{"compound": "α-cristobalite SiO2(101) surface with 4.9 single silanol groups per nm²", "system": "O atom (in C3H9O3Si; bonded to 2 O) of the adsorbed product of the step O-SiMe3* + O3 → O-SiMe2(CH2-OOOH)* (earlier: SiMe3(NMe2) binds at O-H and loses NMe2 as HNMe2), adsorbed at an areal density of 0.61/nm²", "method": "HSE06 ΔSCF on r2SCAN+rVV10 geometries", "remark": "not checked against measurements; the product may have lower forms; less sure, as electrons probably drifted into a level that the hole pulls down", "core-level O 1s binding-energy shift (relative to O bonded to 2 O in gaseous O3) [eV]": -6.83}
{"compound": "amorphous Si3N4 with 4.3 NH2 and 4.3 NH per nm²", "system": "reaction [C2H3O2]* + Ru(PhEt)(Et-chd) → [C2H3O2]Ru(PhEt)* + Et-chd (Ru(PhEt)(Et-chd) = (1-ethyl-1,4-cyclohexadiene)(ethylbenzene)ruthenium) at a full inhibitor layer of acetic acid (bound by AcOH + NH2* → C2H3O2* + NH3; 4.3 per nm²), 1.16 nm² cell", "method": "rev-vdW-DF2//r2SCAN+rVV10", "remark": "not checked against measurements; from a constrained structure, not a true saddle; its edge-sharing tetrahedra may be unusually reactive; one patch of a glass that a learned potential made; the products lie above the transition state; the slab has a lower form", "E_TS relative to the separated reactants [eV]": 1.74}
{"compound": "gas-phase addition pathway from OsO4 + HCl to OsO3(OH)Cl", "method": "PW6B95-D3(BJ)//ωB97X-D3(BJ)", "remark": "not checked against measurements", "enthalpy of activation at 298 K (singlet pathway, from separated reactants) [kJ/mol]": 87.5}
{"compound": "W", "space_group": "No. 229", "system": "(2 1 0)-oriented surface, vicinal to (110), no surface reconstruction", "method": "LDA on rescaled PBEsol geometries", "remark": "not checked against measurements", "surface energy per unit area [J/m²]": 4.14, "measured": "W (Im-3m): mean surface energy 2.8 J/m² (crystal-vapor)"}
{"compound": "a-InGaZnO4 cooled at a rate of 270 × 10¹² K/s", "system": "Ga atom (bonded to 4 O; 3.69 Å from the defect) at interstitial H (charge -1; as H on metal; nearest metals Zn at 1.6 Å, Zn at 1.8 Å, In at 2.7 Å, Zn at 3.2 Å and Zn at 3.6 Å)", "method": "r2SCAN", "remark": "not checked against measurements; a learned potential made the glass; the structure isn't a minimum in HSE06; usually not the lowest form at this charge; without the cell's charged background, about 0.2 eV higher per unit of positive charge; with the core hole its sign may differ", "initial-state Ga 1s core-level binding energy shift relative to the Ga average in the defect-free film [eV]": -0.56, "Ga 1s binding energy shift without final-state effects, relative to the same atom in the absence of the defect [eV]": -0.28}
{"compound": "GeBrI2⁺ formation from gas-phase GeBr2I2 (e⁻ + GeBr2I2 → GeBrI2⁺ + Br + 2e⁻)", "method": "PBE0-D3(BJ)//ωB97X-D3(BJ)", "remark": "not checked against measurements", "thermochemical threshold at 0 K [eV]": 10.71}
{"compound": "rutile GeO2", "system": "P_Ge, +1 charge state, 1 × 10²⁰ defects per cm³, excluding phonon scattering by free carriers", "method": "r2SCAN + T-matrix and Boltzmann transport", "remark": "this method missed its lab check on dopants that give free carriers", "mean phonon-defect scattering rate at 1.5 THz (mass perturbation only) [ns⁻¹]": 0.049, "mean phonon-defect scattering rate at 2 THz (mass perturbation only) [ns⁻¹]": 0.15, "mean phonon-defect scattering rate at 3 THz (mass perturbation only) [ns⁻¹]": 0.80, "mean phonon-defect scattering rate at 4 THz (mass perturbation only) [ns⁻¹]": 3.2, "mean phonon-defect scattering rate at 6 THz (mass perturbation only) [ns⁻¹]": 25, "mean phonon-defect scattering rate at 8 THz (mass perturbation only) [ns⁻¹]": 48}
{"compound": "oxidation of the Ge-Ge bond in the SiGe cluster model GeH(GeH3)(SiH3)-GeH3 by aqueous H2O2", "system": "extra explicit H2O: 3, etchant: 1 mol/L, mechanism: one-step oxidation", "method": "PBE0-D3(BJ)/SMD//B3LYP-D4", "remark": "this method missed its lab check; B3LYP-D4 and ωB97M-V disagree, so the saddle may be misplaced; ωB97M-V's barriers for Ge and SiGe are far above those from measured etch rates", "maximum Gibbs energy rise from the reactants or any minimum to a later transition state at 25 °C [kJ/mol]": 157.0, "lg(k/s⁻¹) per bond from Eyring theory at 25 °C and c(etchant) = 1 mol/L": -14.7}
{"compound": "interstitial hydrogen in amorphous indium gallium zinc oxide (In:Ga:Zn = 5:1:3)", "system": "model 4 (168 atoms/cell), Fermi level at E_C, reservoir ½H2", "method": "DD-PBE0", "remark": "a learned potential made the glass; not checked against measurements; includes a lasting rearrangement of the glass", "formation energy E_f at the most favorable site for OH with two neighboring trapped electrons at charge -1 [eV]": 0.08}
{"compound": "CuAl2", "space_group": "No. 140", "system": "Ar interstitial migration", "method": "PBEsol on rescaled r2SCAN geometries", "remark": "not checked against measurements; the small cell strains the interstitial, raising its energy; the small cell strains the saddle, raising its energy", "activation barrier for 3D migration neglecting zero-point vibrational energy [eV]": 1.57, "activation energy for three-dimensional migration including r2SCAN zero-point energy [eV]": 1.56}
{"compound": "gas-phase reaction SiH2Me2 → SiMe2 + H2", "method": "ωB97M-V//PBE0-D3(BJ)", "ΔH(298 K) of reaction [kJ/mol]": 229.7, "Gibbs energy change on reaction at 298 K and 1 bar [kJ/mol]": 189, "Gibbs energy change on reaction at 500 K and 1 bar [kJ/mol]": 162, "Gibbs energy change on reaction at 700 K and 1 bar [kJ/mol]": 134}
{"compound": "reaction hfac* → CHC(CF3)O* + CF3CO* on Rh(211)", "system": "hfac: hexafluoroacetylacetonate", "method": "RPBE//rev-vdW-DF2", "remark": "not checked against measurements", "ΔE of reaction with adsorbates at infinite separation [eV]": -0.32}
{"compound": "gaseous LuO", "system": "name: lutetium monoxide", "method": "ωB97X-D3(BJ)", "charge on the Lu atom from Hirshfeld population analysis (HPA) [e]": 0.63, "charge on the O atom from Hirshfeld population analysis (HPA) [e]": -0.63, "net Hirshfeld spin population at the Lu site": 0.99, "net Hirshfeld spin population at the O site": 0.01}
{"compound": "alpha-Al2O3", "system": "(C_Al + Va_O) complex, charge 0, spin 1/2, about C1 symmetry, nucleus: Al with 6 O at 1.81 to 2.03 Å, 2.4 Å from the atom with the most spin", "method": "HSE06", "remark": "this charge is never the stable one; the isotropic part lacks core polarization", "aluminum-27 A-tensor principal value closest to zero [MHz]": 17.8, "intermediate-magnitude principal value of the ²⁷Al hyperfine tensor [MHz]": 18.1, "principal ²⁷Al hyperfine coupling of largest magnitude [MHz]": 21.5}
{"compound": "clean Pt(111)", "system": "reaction aniline → C6H6N* + H* (by C-H scission), cell footprint 1.07 nm², gas pressure set to 10 Pa", "method": "transition-state theory on rev-vdW-DF2//r2SCAN+rVV10", "remark": "this method missed its lab check on sticking probabilities; assumes that the H is carried off; its electronic state is in doubt; with estimated vibrations", "common logarithm of the net per-site reaction rate in s⁻¹ at 150 °C, competition from other reactions ignored": -3.1, "common logarithm of the net per-site reaction rate in s⁻¹ at 250 °C, competition from other reactions ignored": -0.1, "common logarithm of the net per-site reaction rate in s⁻¹ at 350 °C, competition from other reactions ignored": 1.9, "common logarithm of the net per-site reaction rate in s⁻¹ at 450 °C, competition from other reactions ignored": 2.7}
{"compound": "the aqueous cleavage of the Si-F bond of Si(OSiH3)2(OH)-F (a cluster model of fluorinated SiO2) by acid hydrolysis with H3O⁺", "system": "3 further explicit waters, etchant at 1 mol/L, associative path", "method": "ωB97M-V/SMD//B3LYP-D4", "remark": "this method missed its lab check; probably too high, as the hydronium must stay beside the bond", "maximum Gibbs energy rise from the reactants or any minimum to a later transition state at 25 °C [kJ/mol]": 91.6, "lg(k/s⁻¹) per bond from Eyring theory at 25 °C and c(etchant) = 1 mol/L": -3.2, "Eyring log(k_2/M⁻¹ s⁻¹) per bond at 25 °C and infinite dilution": -3.2}
{"compound": "C40 TaGe2", "system": "cell and coordinates from the r²SCAN meta-GGA", "method": "PBEsol", "average carrier speed at the Fermi level [×10⁵ m/s]": 4.99}
{"compound": "isolated neutral Pd–Os diatomic system", "system": "spin-polarized (unrestricted), lowest state found", "method": "scalar-relativistic r2SCAN", "total spin squared ⟨S²⟩ at an interatomic distance of 1.5 Å": 2.01, "total spin squared ⟨S²⟩ at an interatomic distance of 1.6 Å": 6.02, "total spin squared ⟨S²⟩ at an interatomic distance of 1.8 Å": 6.03, "total spin squared ⟨S²⟩ at an interatomic distance of 2 Å": 6.04, "total spin squared ⟨S²⟩ at an interatomic distance of 2.2 Å": 6.08}
{"compound": "a-In–Ga–Zn–O with cation ratio In:Ga:Zn = 1:1:4", "system": "O atom (bonded to 1 In, 2 Ga and 1 Zn; 3.56 Å from the defect) at an O vacancy holding two H (charge +2; as one H on metal and a hydroxyl; the missing O was bonded to 1 In and 3 Zn; nearest metals Zn at 1.9 Å, Zn at 2.0 Å, Zn at 2.4 Å, In at 2.6 Å and Ga at 3.1 Å)", "method": "LAK on r2SCAN geometries", "remark": "such values missed their lab check; a learned potential made the glass", "nuclear quadrupole coupling constant C_Q of ¹⁷O [MHz]": -2.16}
{"compound": "Si(100)(2×1)-Cl, one Cl atop each dimer atom", "system": "etch step (*Ge)2SiCl2 + HCl(g) → (*Ge)SiCl3 + *GeH (HCl breaking the Si-Ge back bond; once the site has reacted with 1 Cl2; Ge in place of two of the site's Si neighbours), cell area 1.18 nm²", "method": "HSE06-D3(BJ)//r2SCAN+rVV10 with a ωB97M-V cluster correction", "remark": "not checked against measurements; includes the strain of a crowded layer", "adsorption energy of the unreacted molecule (negative = exothermic) [eV]": -0.17, "ΔE from the separated reactants to the product [eV]": -0.09}
{"compound": "nitrogen vacancy near the Al2O3/Al0.25Ga0.75N(0001) interface", "system": "1.5 Å into the Al0.25Ga0.75N from interface 1, the Ga face, (0001), of Al0.25Ga0.75N against Al2O3, at a site bonded to 1 Al + 3 Ga, Fermi level at the VBM of Al0.25Ga0.75N, against N2 molecules", "method": "r2SCAN", "remark": "one site in one model; the defect moves or rebonds away from this site; not checked against measurements", "E_f (q = +1) [eV]": 1.05}
{"compound": "L10 PdZn", "system": "cell and coordinates from the r²SCAN meta-GGA", "method": "PBEsol", "resistivity–mean free path product for transport along a, constant-λ approximation [×10⁻¹⁶ Ω m²]": 14.8, "ρλ along the c axis at constant λ [×10⁻¹⁶ Ω m²]": 7.23, "resistivity × mean free path (constant MFP, based on direction-averaged conductivity) [×10⁻¹⁶ Ω m²]": 11.0}
{"compound": "gaseous Ru(hfac)2(CO)2", "system": "10 Pa in 100 Pa of N2, hfac: hexafluoroacetylacetonate", "method": "unimolecular rate theory on ωB97M(2)//PBE0-D3(BJ)", "remark": "the same calculation in ωB97M-V missed its lab check on main-group rates", "log10(k_max / s⁻¹) for total one-step unimolecular decomposition at 100 °C, with k_max an upper bound": -7.2, "log10(k_max / s⁻¹) for total one-step unimolecular decomposition at 200 °C, with k_max an upper bound": -1.9, "log10(k_max / s⁻¹) for total one-step unimolecular decomposition at 300 °C, with k_max an upper bound": 1.6, "log10(k_max / s⁻¹) for total one-step unimolecular decomposition at 400 °C, with k_max an upper bound": 4.0, "lower bound on the temperature at which the total one-step unimolecular decomposition rate reaches 0.01 s⁻¹ [°C]": 200}
{"compound": "gas-phase dissociation SbCl2(NHMe)⁺ → SbCl2⁺ + NHMe", "method": "ωB97M-V//ωB97X-D3(BJ)", "remark": "not checked against measurements; the ion is at best metastable", "E_diss at 0 K [eV]": 2.29}